First-principles data

* TaNbMoAl₉ (space group Fmm2), substitutional Ge on the Al site (next to 8 Al, 2 Nb and 2 Ta), substituted fraction x = 1/27: r²SCAN ΔE_sub 1.05 eV
* molybdenum diphosphide (MoP₂) (space group Cmc2₁), substitutional In on the Mo site, substituted fraction x = 1/12: GGA-PBEsol ΔE_sub 4.56 eV
* Zr₃Mo₃N₄ (space group R32), substitutional Hf on the Zr site, substituted fraction x = 1/12: SevenNet-l3i5 (machine-learned potential) ΔE_sub -0.12 eV
* Ga3AlBAs5 (space group Cm), Si substituting for Ga (site 2 of 3), 1 in 15: GGA-PBEsol ΔE_sub 1.13 eV
* HfZrS2Se2, Te substituting for S (next to 2 Hf and 1 Zr) in a sheet, 1 in 12: HSE (remark: doubtful: it includes the strain energy of another functional's geometry) ΔE_sub 1.12 eV
* Sc₆PtSn₂ (space group P31m), substitutional Ga on the Sn site, substituted fraction x = 1/12: r2SCAN+SOC (remark: doubtful: it includes the strain energy of another functional's geometry) ΔE_sub 0.42 eV
* HfNb₃CN₂ (space group C2), substitutional Sb on the Nb site (site 3 of 3), substituted fraction x = 1/15: HSE ΔE_sub 4.93 eV
* Ni₅SiAs (space group P4/mmm), substitutional Ga on the As site, substituted fraction x = 1/4: PET-MAD-S 1.6 (machine-learned potential) ΔE_sub 0.47 eV
* Mo₅Ge₃C (space group P6₃/mcm), substitutional Re on the Mo site (8-fold site), substituted fraction x = 1/20: PET-MAD-S 1.6 (machine-learned potential) ΔE_sub 0.64 eV
* rhombohedral barium bismuthate, substitutional Re on the Bi site (site 1 of 2), substituted fraction x = 1/6: DFT-LDA (remark: doubtful: it includes the strain energy of another functional's geometry) ΔE_sub -4.79 eV
* HfAgGe₂ (space group P4/nmm), substitutional Al on the Ge site (next to 4 Ge and 4 Hf), substituted fraction x = 1/16: MACE-MPA-0 (machine-learned potential) ΔE_sub 0.07 eV
* Tl2Au4S3 (space group Pmmn), Cd substituting for Au (site 2 of 2), 1 in 16: r²SCAN ΔE_sub 0.48 eV
* PbSn₂S₃ (space group P3̄m1), substitutional Sb on the Pb site, substituted fraction x = 1/4: r²SCAN (remark: doubtful: it includes the strain energy of another functional's geometry) ΔE_sub 1.66 eV
* stannite-type copper zinc germanium sulfide, substitutional Nb on the Zn site, substituted fraction x = 1/5: MS0 (remark: doubtful: it includes the strain energy of another functional's geometry) ΔE_sub 1.58 eV
* TaVMo6 (space group P4/mmm), Hf substituting for Ta, 1 in 4: GGA-PBEsol ΔE_sub 0.39 eV
* La₂YScO₆ (space group R3), substitutional Sr on the La site (site 2 of 2), substituted fraction x = 1/6: r²SCAN ΔE_sub 3.86 eV
* Ti₂InN (space group P6₃/mmc), substitutional Sn on the In site, substituted fraction x = 1/8: PET-OMAD-S (machine-learned potential) ΔE_sub -0.14 eV
* GaAl₇P₇As (space group Cm), substitutional Ge on the Al site (site 1 of 7), substituted fraction x = 1/14: HSE ΔE_sub 2.22 eV
* L10 AuCu, substitutional Be on the Cu site, substituted fraction x = 1/16: r²SCAN ΔE_sub 0.02 eV
* magnesium metasilicate ilmenite, substitutional Ge on the Mg site, substituted fraction x = 1/8: GGA-PBEsol ΔE_sub 5.30 eV
* Ca6Ag16N (space group Im-3m), Zr substituting for Ca, 1 in 12: HSE ΔE_sub 0.76 eV
* TaFeSi (space group Pnma), substitutional Ti on the Ta site, substituted fraction x = 1/8: GGA-PBEsol ΔE_sub -0.31 eV
* chalcopyrite copper indium telluride, substitutional Ge on the Cu site, substituted fraction x = 1/8: r²SCAN ΔE_sub 2.14 eV
* Co₃Si (space group P6₃/mmc), substitutional vanadium on the Si site, substituted fraction x = 1/6: r2SCAN+rVV10 ΔE_sub 0.66 eV